Calculated properties

Task: estimate the DFT-r2SCAN result for BaCa3S4 [Cmmm].
Answer: calculated E_gap 2.6 eV

Task: estimate the r²SCANh result for BaSr3Te4 [Pm-3m].
Answer: calculated lowest direct bandgap 2.579 eV

Q: What does BEEF-vdW give for Sc3PtZn3Si2 [P-62m]?
A: The volume is 17 Å³ per atom.

Task: estimate the SOGGA result for Cu2HgSiSTe2Se [Cm].
Answer: volume 23 Å³ per atom

Q: What does DFT-HSE06 give for ruthenium monoboride [P-6m2]?
A: The density of states N(E) averaged over approximately EF ± 0.2 eV is 0.209 states/eV per atom and the mean Fermi speed is 8.489 10⁵ m/s.

Task: estimate the DFT-r2SCAN result for SrCuGe3 [I4mm] (using the SrPtGe3 cell parameters).
Answer: density of states N(E) averaged over approximately EF ± 0.2 eV 0.227 states/eV per atom

Task: estimate the DFT-HSE06 result for NiSnSb [Pmn21] (remark: doubtful: it includes the strain energy of another functional's geometry).
Answer: heat of formation -0.2 eV per atom

Task: estimate the DFT-HSE06 result for TiPt5P [P4/mmm] (sheared by +1.5% between the [110] and [001] axes) (remark: without LO-TO splitting).
Answer: maximum zone-center phonon frequency (no LO-TO splitting) 355 cm-1

Q: What does HISS give for LaCo3Pd2 [Cmmm]?
A: The calculated E_gap is 0.0 eV.

Q: What does DFT (LDA) give for Mg4AuCu [I422] (remark: doubtful: it includes the strain energy of another functional's geometry)?
A: The heat of formation is -0.3 eV per atom.

Task: estimate the DFT-r2SCAN result for Al2BP2As [I-4m2].
Answer: CBM effective mass 0.34 m_e

Q: What does DFT-HSE06 give for Sc3HfZr2Ni6 [C2/m] (-1% biaxial strain parallel to (001))?
A: The calculated E_gap is 0.0 eV.

Task: estimate the AM05+SOC result for Mg4ZrAg [P4/mmm].
Answer: density of states N(E) averaged over approximately EF ± 0.2 eV 0.530 states/eV per atom

Q: What does DFT-PBEsol give for In2BiSb3Te2 [P1]?
A: The volume is 30 Å³ per atom.

Q: What does DFT-r2SCAN give for CaPtPb2O6 [Cmmm] (+3% uniaxial strain parallel to [100]) (remark: without LO-TO splitting)?
A: The maximum zone-center phonon frequency (no LO-TO splitting) is 608 cm-1.

Q: What does rVV10 give for B2BrI5 [Pm] (at 4 gigapascals) (remark: without LO-TO splitting)?
A: The maximum zone-center phonon frequency (no LO-TO splitting) is 720 cm-1.

Task: estimate the optPBE-vdW result for NaSc2BiO6 [R3] (remark: without LO-TO splitting).
Answer: maximum zone-center phonon frequency (no LO-TO splitting) 630 cm-1

Q: What does DFT-PBEsol give for nickel germanide [P63/mmc]?
A: The softest optical mode frequency at q = 0 (negative if unstable) is 172.4 cm-1.

Task: estimate the SevenNet-0 (machine-learned potential) result for Cs2NaGaF6 [Fm-3m] (remark: without LO-TO splitting).
Answer: maximum zone-center phonon frequency (no LO-TO splitting) 455 cm-1

Q: What does Stillinger-Weber (force field) give for ZnHgTe2 [P-4m2]?
A: The volume is 31 Å³ per atom.

Task: estimate the DFT (LDA) result for tin selenide [P3m1] (+2.4% biaxial strain parallel to (0001)) (remark: doubtful: it relaxed to a cell whose proportions differ from the given one's by over 8%; without LO-TO splitting).
Answer: maximum zone-center phonon frequency (no LO-TO splitting) 142 cm-1

Q: What does DFT-HSE06 give for RuPdAlGa [Pmmm] (remark: doubtful: it includes the strain energy of another functional's geometry)?
A: The heat of formation is -0.9 eV per atom.

Q: What does DFT-r2SCAN give for Mg2ZnAs2 [P3m1] (-2.25% biaxial strain in the (0001) plane)?
A: The a-axis length is 4.045 Å, the c is 6.823 Å, the density is 4.532 g/cc, the mean nearest-neighbor separation is 2.565 Å, the shortest Zn–neighbor distance in the first coordination shell is 2.491 Å and the d_max from Zn to its first coordination shell is 2.934 Å.

Task: estimate the rev-vdW-DF2 result for TaWSi2C4 [P3m1].
Answer: volume 12 Å³ per atom